bare tetragonal W2N(001), of the β-Mo2N type, RuO4 adsorbed, at a gas pressure of 10 Pa, in a 1.46 nm² simulation cell; transition-state theory on rev-vdW-DF2//r2SCAN+rVV10 (remark: not checked against measurements; its electronic state is in doubt; the slab has a lower form); log10 of the equilibrium fractional coverage by the intact molecule at 250 °C, ignoring reactions 0.0
methylated a-SiO2 (SiOCH model) with 2.8 Si-CH3 and 1.4 OH per nm², TaCl5 adsorbed on a full inhibitor layer of (dimethylamino)trimethylsilane (bound by SiMe3(NMe2) + H* → SiC3H9* + C2H7N; 0.7 per nm²), at a gas pressure of 10 Pa, in a 1.45 nm² simulation cell; transition-state theory on r2SCAN+rVV10 (remark: not checked against measurements; one patch of a glass that a learned potential made; the slab may have a lower form; with estimated vibrations); log10 of the equilibrium fractional coverage by the intact molecule at 400 °C, ignoring reactions -9.9
amorphous HfO2 with 6.7 OH per nm², MoCl5 adsorbed on a full inhibitor layer of 3-hexyne (bound by hexyne + H* → C6H11*; 2.5 per nm²), less one molecule per cell,, 1.19 nm² cell, gas at 10 Pa; transition-state theory on HSE06-D3(BJ)//r2SCAN+rVV10 (remark: not checked against measurements; one patch of a glass that a learned potential made; with estimated vibrations); log10 of the equilibrium fractional coverage by the intact molecule at 400 °C, ignoring reactions 0.0
a-TiO2 with a surface OH coverage of 4.1 per nm², H2O adsorbed on a full inhibitor layer of trimethoxy(propyl)silane (bound by Si(nPr)(OMe)3 + H* → SiC5H13O2* + CH4O; 2.0 per nm²), at a gas pressure of 10 Pa, in a 1.46 nm² simulation cell; transition-state theory on ωB97M-V//r2SCAN+rVV10 (remark: r2SCAN+rVV10 missed its lab check on layers' densities and losses; one patch of a glass that a learned potential made; the reference surface relaxed to a lower form); log10 of the equilibrium fractional coverage by the intact molecule at 250 °C, ignoring reactions -3.9
clean (110) surface of tungsten, (tert-butylimido)tris(dimethylamido)tantalum adsorbed on a full inhibitor layer of aniline (bound by aniline → C6H6N* + ½ H2; 2.0 per nm²), less one molecule per cell,, at a gas pressure of 10 Pa, in a 1.48 nm² simulation cell; transition-state theory on r2SCAN+rVV10 (remark: not checked against measurements; with estimated vibrations); log10 of the equilibrium fractional coverage by the intact molecule at 250 °C, ignoring reactions 0.0
a-Al2O3 with a surface OH coverage of 7.2 per nm², MoOCl4 adsorbed on a full inhibitor layer of bis(dimethylamino)dimethylsilane (bound by SiMe2(NMe2)2 + H* → SiC4H12N* + C2H7N; 1.8 per nm²), less one molecule per cell,, at a gas pressure of 10 Pa, in a 1.11 nm² simulation cell; transition-state theory on rev-vdW-DF2//r2SCAN+rVV10 (remark: not checked against measurements; one patch of a glass that a learned potential made; the slab has a lower form; with estimated vibrations); log10 of the equilibrium fractional coverage by the intact molecule at 400 °C, ignoring reactions -8.0
clean (110) surface of molybdenum, bis(ethylcyclopentadienyl)ruthenium adsorbed, at a gas pressure of 10 Pa, in a 1.12 nm² simulation cell; transition-state theory on rev-vdW-DF2//r2SCAN+rVV10 (remark: this method missed its lab check on desorption; the adsorbed molecule has a nearly broken bond); log10 of the equilibrium fractional coverage by the intact molecule at 250 °C, ignoring reactions 0.0
bare Cu(111), (cyclopentadienyl)tris(dimethylamido)hafnium adsorbed on a full inhibitor layer of acetylacetone (enol) (bound by Hacac → C5H7O2* + ½ H2; 2.7 per nm²), 1.48 nm² cell, gas at 10 Pa; transition-state theory on rev-vdW-DF2//r2SCAN+rVV10 (remark: not checked against measurements; the inhibitors move aside, over an unknown barrier; with estimated vibrations); log10 of the equilibrium fractional coverage by the intact molecule at 250 °C, ignoring reactions -10.2
Si(100)-(2×1), with one Cl on each dimer atom, Mo(CO)6 adsorbed, 1.18 nm² cell, gas at 10 Pa; transition-state theory on optB88-vdW//r2SCAN+rVV10 (remark: not checked against measurements); log10 of the equilibrium fractional coverage by the intact molecule at 250 °C, ignoring reactions -9.2
clean C54-TiSi2(001) surface, HfCl4 adsorbed on a full inhibitor layer of ethanol (bound by EtOH → C2H5O* + H*; 5.1 per nm²), at a gas pressure of 10 Pa, in a 1.57 nm² simulation cell; transition-state theory on r2SCAN+rVV10 (remark: not checked against measurements; the slab has a lower form; with estimated vibrations); log10 of the equilibrium fractional coverage by the intact molecule at 250 °C, ignoring reactions -10.1
amorphous WO3 with 4.1 OH/nm² (model of the native oxide on W), MoO2Cl2 adsorbed, at a gas pressure of 10 Pa, in a 1.46 nm² simulation cell; transition-state theory on ωB97M-V//r2SCAN+rVV10 (remark: not checked against measurements; one patch of a glass that a learned potential made); log10 of the equilibrium fractional coverage by the intact molecule at 250 °C, ignoring reactions -5.8
amorphous Si3N4 with 4.3 NH2 and 4.3 NH per nm², tricarbonyl(trimethylenemethane)ruthenium adsorbed on a full inhibitor layer of butylamine (bound by BuNH2 → C4H11N*; 1.7 per nm²), 1.16 nm² cell, gas at 10 Pa; transition-state theory on rev-vdW-DF2//r2SCAN+rVV10 (remark: not checked against measurements; one patch of a glass that a learned potential made; the reference layer relaxed to a lower form; the slab has a lower form; with estimated vibrations); log10 of the equilibrium fractional coverage by the intact molecule at 250 °C, ignoring reactions -8.0
bare TiN(100), bis(ethylcyclopentadienyl)ruthenium adsorbed on a full inhibitor layer of acetic acid (bound by AcOH → C2H3O2* + ½ H2; 5.6 per nm²), 1.78 nm² cell, gas at 10 Pa; transition-state theory on r2SCAN+rVV10 (remark: not checked against measurements; with estimated vibrations); log10 of the equilibrium fractional coverage by the intact molecule at 250 °C, ignoring reactions -9.2
bare Co(0001), trimethylaluminium adsorbed, 0.84 nm² cell, gas at 10 Pa; transition-state theory on rev-vdW-DF2//r2SCAN+rVV10 (remark: this method missed its lab check on desorption; a lower, reacted state exists; the adsorbed molecule has a nearly broken bond); log10 of the equilibrium fractional coverage by the intact molecule at 250 °C, ignoring reactions -1.0
Si0.5Ge0.5(100)-(2×1), with one Cl on each dimer atom, B2H6 adsorbed, 1.22 nm² cell, gas at 10 Pa; transition-state theory on HSE06-D3(BJ)//r2SCAN+rVV10 (remark: not checked against measurements; one random arrangement of the alloy); log10 of the equilibrium fractional coverage by the intact molecule at 250 °C, ignoring reactions -8.5
hydroxylated monoclinic ZrO2(-111), with 4.5 bridging OH per nm², carrying the product of O-H* + RuCp2 → O-Ru(C5H5)* + CpH, H2 adsorbed, at a gas pressure of 10 Pa, in a 1.33 nm² simulation cell; transition-state theory on r2SCAN+rVV10 (remark: not checked against measurements; the precursor's own reaction is doubtful); log10 of the equilibrium fractional coverage by the intact molecule at 250 °C, ignoring reactions -8.5
clean (0001) surface of ruthenium, H2O adsorbed on a full inhibitor layer of acetylacetone (enol) (bound by Hacac → C5H7O2* + ½ H2; 2.5 per nm²), at a gas pressure of 10 Pa, in a 1.57 nm² simulation cell; transition-state theory on r2SCAN+rVV10 (remark: this method missed its lab check on layers' densities and losses); log10 of the equilibrium fractional coverage by the intact molecule at 250 °C, ignoring reactions -6.8
clean (111) surface of platinum, MoCl5 adsorbed on a full inhibitor layer of trimethoxy(propyl)silane (bound by Si(nPr)(OMe)3 → SiC6H15O3* + ½ H2; 1.8 per nm²), at a gas pressure of 10 Pa, in a 1.67 nm² simulation cell; transition-state theory on r2SCAN+rVV10 (remark: not checked against measurements; it binds more strongly between the inhibitors; the adsorbed precursor is ionized, so this holds only at about one per cell; with estimated vibrations); log10 of the equilibrium fractional coverage by the intact molecule at 400 °C, ignoring reactions -2.4
H-terminated Ge(100)-(2×1), one H per surface dimer atom, SiH3Cl adsorbed, at a gas pressure of 10 Pa, in a 1.28 nm² simulation cell; transition-state theory on optB88-vdW//r2SCAN+rVV10 (remark: not checked against measurements); log10 of the equilibrium fractional coverage by the intact molecule at 250 °C, ignoring reactions -8.6